crystal & symmetry & case & theory & surface energy γ [J/m²] \\
\hline
TiW2 & C2/m & (100) surface, 3.9 Å film & DFT (PBE) & 2.85 \\